Calculated properties

At the HSE06@PBE level, Y2GeSiO7 (space group Cm) (+1.5% uniaxial strain along [001], other dimensions held) shows a computed band-gap energy of 6.11 eV.